Simulation summary

Task: estimate the r2SCAN meta-GGA result for the (001) surface of NpSi (Cmcm) (13.6 Å film).
Answer: mean nearest-neighbor separation 2.365 Å, slab thickness between the outermost nuclei 12.43 Å and min. internuclear distance 2.290 Å